First-principles data

## ruthenium (Ru), 6 GPa
DFT (PBEsol) results
remark: without LO-TO splitting
highest Γ-point phonon frequency: 279 cm-1